Relaxed structures from a DFT study of Ge on Si's site next to Zn on Si's site in Si (Fd-3m)

They can include metastable forms and reference structures, such as a clean host or a free molecule. Learned potentials proposed many of the starting structures, and made any amorphous part.

A periodic cell (GeSi214Zn, net moment 2 μB), relaxed in HSE06:
216
Lattice="16.3327 0 0 0 0 16.3327 0 -16.3327 0" pbc="T T T"
Si 0.655 -15.654 0.685
Si 6.122 -15.652 0.676
Si 11.564 -15.649 0.686
Si 3.393 -12.944 0.67
Si 8.843 -12.928 0.681
Si 14.289 -12.93 0.683
Si 0.679 -10.211 0.68
Si 6.118 -10.21 0.677
Si 11.567 -10.208 0.683
Si 3.398 -7.481 0.675
Si 8.842 -7.488 0.681
Si 14.288 -7.493 0.689
Si 0.663 -4.764 0.691
Si 6.123 -4.759 0.676
Si 11.557 -4.767 0.69
Si 3.404 -2.027 0.681
Si 8.846 -2.04 0.682
Si 14.244 -2.031 0.729
Si 4.76 -14.293 2.037
Si 10.203 -14.287 2.043
Si 2.04 -11.575 2.036
Si 7.482 -11.567 2.04
Si 12.929 -11.568 2.043
Si 15.652 -8.853 2.045
Si 4.76 -8.845 2.037
Si 10.206 -8.846 2.043
Si 2.039 -6.128 2.048
Si 7.482 -6.124 2.041
Si 12.928 -6.125 2.045
Si 4.767 -3.401 2.044
Si 10.201 -3.402 2.049
Si 2.029 -0.675 2.04
Si 7.484 -0.678 2.039
Si 15.65 -14.283 2.053
Si 15.639 -3.396 2.051
Si 12.895 -0.677 2.077
Si 3.399 -15.652 3.399
Si 8.844 -15.65 3.403
Si 14.286 -15.648 3.408
Si 0.678 -12.924 3.409
Si 6.121 -12.93 3.399
Si 11.568 -12.929 3.404
Si 3.4 -10.21 3.395
Si 8.845 -10.207 3.402
Si 14.289 -10.209 3.406
Si 0.676 -7.49 3.406
Si 6.122 -7.486 3.399
Si 11.567 -7.486 3.405
Si 3.399 -4.759 3.4
Si 8.842 -4.765 3.404
Si 14.288 -4.766 3.409
Si 0.677 -2.04 3.405
Si 6.127 -2.037 3.404
Si 11.548 -2.042 3.424
Si 2.041 -14.289 4.762
Si 7.484 -14.288 4.761
Si 12.929 -14.286 4.768
Si 4.763 -11.567 4.759
Si 10.207 -11.567 4.765
Si 15.651 -11.565 4.768
Si 2.043 -8.85 4.761
Si 7.485 -8.845 4.762
Si 12.929 -8.846 4.766
Si 4.763 -6.124 4.76
Si 10.207 -6.124 4.765
Si 15.65 -6.127 4.768
Si 2.04 -3.4 4.765
Si 7.486 -3.402 4.763
Si 12.926 -3.402 4.768
Si 4.762 -0.678 4.762
Si 10.198 -0.676 4.773
Si 15.65 -0.677 4.765
Si 0.681 -15.65 6.124
Si 6.126 -15.65 6.121
Si 11.568 -15.649 6.127
Si 3.403 -12.927 6.12
Si 8.847 -12.929 6.124
Si 14.291 -12.926 6.127
Si 0.681 -10.206 6.124
Si 6.125 -10.207 6.122
Si 11.569 -10.207 6.127
Si 3.404 -7.487 6.119
Si 8.847 -7.485 6.125
Si 14.291 -7.487 6.13
Si 0.681 -4.765 6.124
Si 6.127 -4.765 6.12
Si 11.57 -4.764 6.128
Si 3.404 -2.04 6.123
Si 8.846 -2.04 6.123
Si 14.29 -2.04 6.125
Si 4.766 -14.287 7.48
Si 10.211 -14.287 7.488
Si 15.654 -14.286 7.484
Si 2.044 -11.565 7.481
Si 7.487 -11.567 7.485
Si 12.931 -11.566 7.49
Si 15.652 -8.851 7.487
Si 4.766 -8.846 7.483
Si 10.21 -8.845 7.487
Si 2.045 -6.127 7.481
Si 7.488 -6.124 7.485
Si 12.932 -6.123 7.49
Si 4.771 -3.402 7.478
Si 10.206 -3.402 7.484
Si 15.655 -3.4 7.483
Si 2.045 -0.678 7.483
Si 7.496 -0.676 7.475
Si 12.932 -0.677 7.486
Si 3.409 -15.649 8.841
Si 8.85 -15.649 8.845
Si 14.295 -15.647 8.844
Si 0.684 -12.924 8.841
Si 6.127 -12.929 8.845
Si 3.405 -10.208 8.844
Si 8.85 -10.207 8.847
Si 0.687 -7.492 8.84
Si 6.128 -7.486 8.845
Si 3.413 -4.767 8.835
Si 8.851 -4.764 8.847
Si 14.297 -4.758 8.849
Si 0.684 -2.041 8.843
Si 6.147 -2.042 8.825
Si 11.564 -2.036 8.842
Si 11.573 -12.929 8.85
Si 14.295 -10.209 8.854
Si 11.573 -7.485 8.851
Si 2.045 -14.285 10.198
Si 7.491 -14.286 10.206
Si 12.934 -14.291 10.212
Si 4.766 -11.568 10.206
Si 10.213 -11.566 10.209
Si 15.655 -11.575 10.213
Si 2.044 -8.85 10.207
Si 7.489 -8.846 10.207
Si 12.935 -8.844 10.213
Si 4.767 -6.125 10.205
Si 10.213 -6.123 10.209
Si 15.657 -6.131 10.198
Si 2.065 -3.396 10.191
Si 7.491 -3.402 10.204
Si 12.924 -3.4 10.201
Si 4.8 -0.676 10.173
Si 10.209 -0.677 10.209
Si 15.666 -0.668 10.202
Si 0.724 -4.782 11.539
Si 3.452 -2.03 11.521
Si 14.271 -2.001 11.548
Si 0.706 -15.656 11.566
Si 6.131 -15.648 11.563
Si 11.567 -15.647 11.572
Si 3.406 -12.93 11.566
Si 8.85 -12.925 11.568
Si 14.301 -12.943 11.579
Si 0.683 -10.211 11.57
Si 6.129 -10.209 11.566
Si 11.576 -10.209 11.572
Si 3.411 -7.493 11.565
Si 8.852 -7.487 11.569
Si 14.298 -7.48 11.575
Si 6.132 -4.766 11.565
Si 11.572 -4.758 11.574
Si 8.848 -2.04 11.568
Si 4.776 -14.282 12.927
Si 10.206 -14.286 12.932
Si 15.662 -14.315 12.939
Si 2.042 -11.574 12.93
Si 7.491 -11.565 12.928
Si 12.935 -11.575 12.932
Si 4.768 -8.853 12.929
Si 10.209 -8.851 12.93
Si 15.654 -8.85 12.931
Si 2.052 -6.137 12.928
Si 7.49 -6.127 12.928
Si 12.921 -6.131 12.934
Ge 15.612 -3.453 12.89
Si 4.774 -3.396 12.916
Si 10.206 -3.4 12.932
Si 2.109 -0.696 12.866
Si 7.488 -0.677 12.927
Si 12.925 -0.668 12.943
Si 3.408 -15.654 14.264
Si 8.847 -15.65 14.291
Si 14.289 -15.656 14.316
Si 0.681 -12.938 14.291
Si 6.132 -12.923 14.288
Si 11.564 -12.924 14.294
Si 3.402 -10.211 14.289
Si 8.847 -10.206 14.291
Si 14.292 -10.211 14.293
Si 0.681 -7.487 14.291
Si 6.129 -7.49 14.286
Si 11.563 -7.492 14.297
Si 3.414 -4.764 14.274
Si 8.847 -4.765 14.291
Si 14.261 -4.783 14.334
Si 6.128 -2.04 14.287
Si 11.566 -2.041 14.294
Zn 0.714 -1.92 14.324
Si 2.032 -14.316 15.642
Si 4.771 -6.128 15.649
Si 4.762 -0.675 15.639
Si 7.485 -14.289 15.651
Si 12.921 -14.285 15.655
Si 4.759 -11.575 15.65
Si 10.204 -11.565 15.654
Si 15.653 -11.574 15.652
Si 12.93 -8.85 15.654
Si 2.041 -8.849 15.651
Si 7.483 -8.85 15.653
Si 10.203 -6.127 15.655
Si 15.651 -6.137 15.662
Si 2.092 -3.463 15.702
Si 7.487 -3.4 15.65
Si 12.913 -3.396 15.674
Si 10.206 -0.678 15.655
Si 15.589 -0.696 15.719

A periodic cell (GeSi214Zn, charge -1, net moment 1 μB), relaxed in HSE06:
216
Lattice="16.3327 0 0 0 0 16.3327 0 -16.3327 0" pbc="T T T"
Si 0.642 -15.666 0.667
Si 6.108 -15.666 0.667
Si 11.568 -15.65 0.683
Si 3.39 -12.948 0.667
Si 8.841 -12.934 0.679
Si 14.288 -12.931 0.683
Si 0.68 -10.211 0.68
Si 6.121 -10.215 0.679
Si 11.567 -10.21 0.683
Si 3.406 -7.488 0.683
Si 8.846 -7.489 0.683
Si 14.292 -7.492 0.687
Si 0.707 -4.783 0.702
Si 6.125 -4.768 0.683
Si 11.563 -4.763 0.687
Si 3.39 -2.08 0.667
Si 8.844 -2.043 0.68
Si 14.273 -2.016 0.702
Si 4.756 -14.299 2.034
Si 10.204 -14.292 2.041
Si 15.655 -14.288 2.044
Si 2.041 -11.578 2.036
Si 7.483 -11.573 2.041
Si 12.93 -11.569 2.043
Si 4.764 -8.852 2.041
Si 15.654 -8.853 2.047
Si 10.209 -8.847 2.044
Si 7.487 -6.126 2.043
Si 12.932 -6.124 2.044
Si 4.767 -3.4 2.044
Si 10.203 -3.402 2.047
Si 15.653 -3.402 2.028
Si 2.03 -0.693 2.012
Si 7.478 -0.682 2.036
Si 2.039 -6.146 2.062
Si 12.909 -0.684 2.063
Si 3.39 -15.666 3.385
Si 8.841 -15.654 3.399
Si 14.288 -15.65 3.402
Si 0.676 -12.927 3.406
Si 6.119 -12.936 3.397
Si 11.567 -12.931 3.402
Si 3.402 -10.215 3.399
Si 8.846 -10.21 3.402
Si 14.29 -10.209 3.406
Si 0.683 -7.501 3.417
Si 6.125 -7.489 3.402
Si 11.571 -7.485 3.405
Si 3.405 -4.768 3.402
Si 8.847 -4.766 3.406
Si 14.297 -4.759 3.398
Si 0.679 -2.044 3.394
Si 6.128 -2.047 3.406
Si 11.554 -2.04 3.417
Si 2.041 -14.296 4.755
Si 7.483 -14.292 4.76
Si 12.93 -14.289 4.764
Si 4.764 -11.573 4.76
Si 10.208 -11.569 4.764
Si 15.653 -11.566 4.767
Si 2.044 -8.857 4.768
Si 7.487 -8.847 4.764
Si 12.932 -8.844 4.767
Si 4.766 -6.126 4.764
Si 10.211 -6.124 4.767
Si 15.653 -6.125 4.763
Si 2.042 -3.403 4.759
Si 7.49 -3.403 4.767
Si 12.931 -3.403 4.763
Si 4.759 -0.682 4.755
Si 10.199 -0.679 4.768
Si 15.653 -0.681 4.759
Si 0.68 -15.653 6.121
Si 6.121 -15.654 6.118
Si 11.567 -15.65 6.123
Si 3.402 -12.934 6.118
Si 8.846 -12.931 6.123
Si 14.29 -12.926 6.124
Si 0.682 -10.207 6.125
Si 6.125 -10.21 6.123
Si 11.57 -10.206 6.126
Si 3.405 -7.489 6.123
Si 8.849 -7.486 6.126
Si 14.293 -7.482 6.129
Si 0.683 -4.763 6.123
Si 6.129 -4.766 6.124
Si 11.574 -4.762 6.129
Si 3.403 -2.043 6.121
Si 8.848 -2.041 6.125
Si 14.292 -2.04 6.123
Si 4.764 -14.292 7.481
Si 10.209 -14.289 7.486
Si 15.654 -14.286 7.48
Si 2.044 -11.564 7.476
Si 7.487 -11.569 7.485
Si 12.932 -11.565 7.489
Si 4.767 -8.847 7.486
Si 10.211 -8.844 7.489
Si 15.654 -8.847 7.486
Si 2.046 -6.125 7.483
Si 7.49 -6.124 7.489
Si 12.936 -6.119 7.494
Si 4.77 -3.402 7.48
Si 10.208 -3.401 7.486
Si 15.657 -3.399 7.485
Si 2.044 -0.679 7.484
Si 7.491 -0.679 7.476
Si 12.93 -0.677 7.483
Si 8.846 -15.65 8.844
Si 3.406 -15.65 8.845
Si 14.292 -15.646 8.84
Si 0.683 -12.916 8.832
Si 6.125 -12.931 8.844
Si 11.571 -12.928 8.848
Si 3.405 -10.21 8.844
Si 8.849 -10.206 8.847
Si 0.687 -7.49 8.843
Si 6.128 -7.485 8.848
Si 3.41 -4.763 8.84
Si 0.683 -2.04 8.849
Si 6.14 -2.04 8.832
Si 11.566 -2.036 8.843
Si 14.293 -10.204 8.851
Si 11.574 -7.481 8.851
Si 8.852 -4.762 8.851
Si 14.301 -4.755 8.855
Si 2.039 -14.27 10.186
Si 7.487 -14.289 10.207
Si 12.932 -14.289 10.209
Si 4.766 -11.569 10.207
Si 10.211 -11.565 10.209
Si 15.653 -11.57 10.208
Si 2.046 -8.85 10.208
Si 7.49 -8.844 10.209
Si 12.936 -8.839 10.213
Si 4.766 -6.124 10.209
Si 10.216 -6.119 10.213
Si 15.664 -6.126 10.207
Si 2.065 -3.392 10.201
Si 7.486 -3.403 10.208
Si 12.93 -3.391 10.207
Si 4.785 -0.684 10.186
Si 10.205 -0.677 10.208
Si 15.664 -0.658 10.201
Si 6.125 -15.65 11.565
Si 0.707 -15.631 11.55
Si 11.563 -15.646 11.57
Si 3.405 -12.931 11.565
Si 8.847 -12.926 11.567
Si 14.297 -12.934 11.574
Si 0.683 -10.21 11.569
Si 6.129 -10.209 11.567
Si 11.574 -10.204 11.571
Si 3.41 -7.492 11.57
Si 8.852 -7.482 11.571
Si 14.301 -7.478 11.578
Si 0.728 -4.779 11.554
Si 6.121 -4.759 11.574
Si 11.578 -4.755 11.578
Si 3.425 -2.016 11.55
Si 8.846 -2.04 11.569
Si 14.277 -1.995 11.554
Si 4.767 -14.289 12.933
Si 10.203 -14.286 12.931
Si 15.653 -14.305 12.931
Si 2.042 -11.574 12.93
Si 7.49 -11.566 12.93
Si 12.931 -11.57 12.93
Si 4.77 -8.853 12.931
Si 10.208 -8.847 12.931
Si 15.657 -8.848 12.934
Si 2.065 -6.132 12.941
Si 7.486 -6.125 12.93
Si 12.93 -6.126 12.942
Si 4.751 -3.402 12.93
Si 10.207 -3.399 12.934
Ge 15.62 -3.436 12.897
Si 2.041 -0.682 12.87
Si 7.481 -0.681 12.93
Si 12.924 -0.658 12.941
Si 3.39 -15.666 14.252
Si 8.844 -15.653 14.29
Si 14.273 -15.631 14.317
Si 0.679 -12.939 14.289
Si 6.128 -12.927 14.286
Si 11.554 -12.916 14.293
Si 3.403 -10.211 14.29
Si 8.848 -10.207 14.292
Si 14.292 -10.21 14.293
Si 0.683 -7.484 14.293
Si 6.14 -7.501 14.293
Si 11.566 -7.49 14.297
Si 3.425 -4.783 14.317
Si 8.846 -4.763 14.293
Si 14.277 -4.779 14.338
Si 6.117 -2.044 14.289
Si 11.571 -2.04 14.293
Zn 0.769 -1.954 14.379
Si 2.03 -14.321 15.64
Si 12.909 -14.27 15.649
Si 4.785 -6.146 15.649
Si 4.735 -0.693 15.64
Si 7.478 -14.296 15.651
Si 4.759 -11.578 15.651
Si 10.199 -11.564 15.654
Si 15.653 -11.574 15.652
Si 7.491 -8.857 15.654
Si 12.93 -8.85 15.656
Si 2.044 -8.848 15.654
Si 10.205 -6.125 15.656
Si 15.664 -6.132 15.675
Si 2.041 -3.463 15.651
Si 7.481 -3.403 15.652
Si 12.924 -3.391 15.675
Si 10.207 -0.679 15.654
Si 15.593 -0.682 15.651

A periodic cell (GeSi214Zn, charge -2), relaxed in HSE06:
216
Lattice="16.3327 0 0 0 0 16.3327 0 -16.3327 0" pbc="T T T"
Si 0.68 -15.653 0.681
Si 6.124 -15.652 0.681
Si 11.57 -15.652 0.681
Si 3.402 -12.93 0.68
Si 8.847 -12.93 0.68
Si 14.291 -12.931 0.681
Si 0.681 -10.207 0.681
Si 6.123 -10.207 0.681
Si 11.57 -10.207 0.68
Si 3.402 -7.483 0.682
Si 8.846 -7.484 0.681
Si 14.291 -7.485 0.681
Si 0.68 -4.761 0.681
Si 6.122 -4.763 0.682
Si 11.57 -4.763 0.68
Si 3.401 -2.041 0.681
Si 8.846 -2.041 0.681
Si 14.293 -2.041 0.681
Si 4.762 -14.292 2.043
Si 10.209 -14.291 2.043
Si 15.652 -14.292 2.044
Si 2.042 -11.563 2.037
Si 7.485 -11.569 2.042
Si 12.93 -11.57 2.043
Si 15.652 -8.852 2.036
Si 4.763 -8.844 2.043
Si 10.208 -8.845 2.042
Si 2.042 -6.122 2.044
Si 7.484 -6.123 2.043
Si 12.931 -6.122 2.043
Si 4.761 -3.402 2.044
Si 10.202 -3.402 2.037
Si 15.653 -3.401 2.046
Si 2.04 -0.681 2.046
Si 7.491 -0.68 2.036
Si 12.931 -0.68 2.044
Si 3.403 -15.651 3.407
Si 8.846 -15.652 3.403
Si 14.299 -15.66 3.412
Si 0.683 -12.919 3.393
Si 6.123 -12.93 3.404
Si 11.572 -12.932 3.405
Si 3.402 -10.206 3.405
Si 8.846 -10.207 3.404
Si 14.291 -10.207 3.403
Si 0.678 -7.496 3.391
Si 6.121 -7.482 3.406
Si 11.57 -7.484 3.404
Si 3.393 -4.754 3.413
Si 8.845 -4.763 3.405
Si 14.29 -4.764 3.407
Si 0.68 -2.041 3.414
Si 6.136 -2.038 3.391
Si 11.559 -2.044 3.393
Si 2.031 -14.28 4.754
Si 7.484 -14.292 4.765
Si 12.933 -14.294 4.767
Si 4.761 -11.569 4.766
Si 10.209 -11.57 4.764
Si 15.652 -11.568 4.763
Si 2.042 -8.843 4.766
Si 7.484 -8.844 4.764
Si 12.931 -8.845 4.765
Si 4.759 -6.12 4.768
Si 10.209 -6.122 4.766
Si 15.662 -6.138 4.75
Si 2.037 -3.398 4.786
Si 7.483 -3.402 4.766
Si 12.919 -3.392 4.754
Si 4.777 -0.69 4.75
Si 10.207 -0.68 4.763
Si 15.655 -0.683 4.785
Si 0.712 -15.651 6.125
Si 6.12 -15.651 6.124
Si 11.573 -15.66 6.129
Si 3.403 -12.933 6.125
Si 8.847 -12.93 6.125
Si 14.299 -12.934 6.129
Si 0.68 -10.207 6.127
Si 6.122 -10.206 6.125
Si 11.57 -10.208 6.125
Si 3.393 -7.475 6.134
Si 8.845 -7.483 6.125
Si 14.29 -7.481 6.124
Si 0.646 -4.767 6.121
Si 6.114 -4.754 6.134
Si 11.573 -4.763 6.125
Si 14.29 -2.072 6.125
Si 3.406 -2.006 6.121
Si 8.846 -2.041 6.127
Si 4.774 -14.28 7.496
Si 10.209 -14.292 7.485
Si 15.653 -14.306 7.484
Si 2.039 -11.573 7.488
Si 7.49 -11.563 7.485
Si 12.931 -11.57 7.485
Si 10.202 -8.851 7.485
Si 4.761 -8.843 7.485
Si 15.653 -8.841 7.487
Si 2.037 -6.101 7.49
Si 7.483 -6.122 7.485
Si 12.919 -6.134 7.496
Si 4.741 -3.398 7.49
Si 10.212 -3.4 7.488
Si 15.647 -3.41 7.477
Si 2.049 -0.675 7.478
Si 7.481 -0.681 7.487
Si 12.945 -0.681 7.484
Si 3.403 -15.65 8.815
Si 8.846 -15.653 8.847
Si 0.68 -12.941 8.847
Si 6.134 -12.919 8.844
Si 11.557 -12.917 8.85
Si 3.4 -10.207 8.847
Si 8.846 -10.207 8.846
Si 14.293 -10.207 8.847
Si 0.68 -7.474 8.847
Si 6.136 -7.496 8.85
Si 11.559 -7.495 8.844
Si 8.846 -4.761 8.847
Si 14.29 -4.763 8.815
Zn 0.725 -2.086 8.802
Si 6.113 -2.041 8.847
Si 11.58 -2.041 8.847
Si 14.276 -15.636 8.862
Si 3.406 -4.767 8.881
Si 2.043 -14.306 10.206
Si 7.483 -14.292 10.208
Si 12.916 -14.277 10.197
Si 4.764 -11.568 10.208
Si 10.201 -11.562 10.208
Si 15.654 -11.572 10.206
Si 7.491 -8.852 10.208
Si 2.04 -8.841 10.206
Si 12.931 -8.844 10.208
Si 4.777 -6.137 10.198
Si 10.207 -6.125 10.208
Si 15.655 -6.102 10.204
Si 2.05 -3.41 10.213
Si 7.481 -3.401 10.206
Si 12.945 -3.404 10.206
Si 4.742 -0.683 10.204
Si 10.212 -0.682 10.206
Ge 15.676 -0.704 10.184
Si 6.115 -15.66 11.561
Si 11.573 -15.652 11.568
Si 0.665 -15.636 11.584
Si 3.398 -12.934 11.561
Si 8.846 -12.931 11.568
Si 14.291 -12.934 11.568
Si 0.68 -10.207 11.567
Si 6.124 -10.207 11.569
Si 11.57 -10.207 11.568
Si 3.403 -7.481 11.57
Si 8.846 -7.485 11.569
Si 14.299 -7.476 11.561
Si 0.712 -4.763 11.57
Si 6.12 -4.764 11.569
Si 11.573 -4.759 11.561
Si 3.403 -2.072 11.57
Si 8.846 -2.041 11.567
Si 14.276 -2.026 11.584
Si 4.76 -14.294 12.926
Si 10.209 -14.293 12.928
Si 15.663 -14.277 12.943
Si 2.042 -11.57 12.929
Si 7.484 -11.57 12.929
Si 12.932 -11.57 12.928
Si 4.762 -8.845 12.928
Si 10.209 -8.845 12.929
Si 15.652 -8.844 12.928
Si 2.031 -6.134 12.94
Si 7.484 -6.122 12.928
Si 12.933 -6.121 12.926
Si 4.774 -3.392 12.94
Si 10.209 -3.403 12.929
Si 15.653 -3.404 12.915
Si 2.043 -0.681 12.915
Si 7.483 -0.68 12.928
Si 12.916 -0.691 12.943
Si 3.398 -15.66 14.287
Si 8.846 -15.652 14.289
Si 14.291 -15.652 14.286
Si 0.677 -12.917 14.303
Si 6.122 -12.932 14.288
Si 11.57 -12.931 14.289
Si 3.402 -10.208 14.29
Si 8.847 -10.207 14.29
Si 14.291 -10.207 14.289
Si 0.683 -7.495 14.301
Si 6.123 -7.484 14.29
Si 11.572 -7.483 14.288
Si 3.402 -4.763 14.287
Si 8.847 -4.763 14.29
Si 14.299 -4.759 14.287
Si 0.68 -2.041 14.28
Si 6.134 -2.044 14.301
Si 11.557 -2.038 14.303
Si 2.039 -3.4 15.648
Si 15.654 -0.682 15.648
Si 2.042 -14.292 15.651
Si 7.484 -14.291 15.651
Si 12.932 -14.293 15.65
Si 4.763 -11.57 15.651
Si 10.209 -11.569 15.651
Si 15.652 -11.562 15.659
Si 2.042 -8.851 15.658
Si 7.485 -8.845 15.651
Si 12.93 -8.845 15.651
Si 4.761 -6.122 15.651
Si 10.209 -6.124 15.651
Si 15.652 -6.125 15.653
Si 7.49 -3.402 15.658
Si 12.931 -3.403 15.651
Si 4.764 -0.68 15.653
Si 10.201 -0.68 15.659
